According to ωB97M-V//ωB97X-D3(BJ), the gas-phase dissociative electron attachment e⁻ + SH(NEt2) → S(NEt2) + H⁻ (remark: not checked against measurements) has a thermochemical threshold Eth(0 K) of 2.13 eV.
At the CCSD(T)//ωB97X-D3(BJ) level, dissociative electron attachment to gas-phase ICN yielding CN⁻ + I (parent molecule: cyanogen iodide) (remark: not checked against measurements) shows a thermochemical threshold Eth(0 K) of -0.60 eV.
According to r2SCAN-D4//ωB97X-D3(BJ), the gas-phase ion-pair formation e⁻ + MgCl(OMe) → Mg(OMe)⁺ + Cl⁻ + e⁻ (remark: not checked against measurements) has a thermochemical threshold Eth(0 K) of 8.59 eV.
At the r2SCAN-D4//ωB97X-D3(BJ) level, the gas-phase ion-pair formation e⁻ + n-C6H14 → CH3CH2CH2CH2CH2⁺ (rearranged) + CH3⁻ + e⁻ (parent molecule: hexane) (remark: not checked against measurements) shows a thermochemical threshold Eth(0 K) of 10.49 eV.
At the ωB97M-V//ωB97X-D3(BJ) level, the polar dissociation of an isolated CHF₂CF₂CHF₂ molecule to CHF₂CF₂CF₂⁺ and H⁻ by electron impact (parent molecule: 1,1,2,2,3,3-hexafluoropropane) (remark: not checked against measurements) shows a thermochemical threshold Eth(0 K) of 12.36 eV.
According to r2SCAN-D4//ωB97X-D3(BJ), Te(OH)(g) + e⁻ → Te(g) + OH⁻(g) (remark: not checked against measurements) has a thermochemical threshold Eth(0 K) of 0.99 eV.
According to B2GP-PLYP-D3(BJ)//ωB97X-D3(BJ), the gas-phase dissociative electron attachment e⁻ + HfCl(OH)3 → Hf(OH)3⁻ + Cl (remark: not checked against measurements) has a thermochemical threshold Eth(0 K) of 4.92 eV.
According to r2SCAN-D4//ωB97X-D3(BJ), the gas-phase dissociative ionization e⁻ + Ni(CO)(N2) → Ni(CO)⁺ + N2 + 2 e⁻ (remark: not checked against measurements) has a thermochemical threshold Eth(0 K) of 9.51 eV.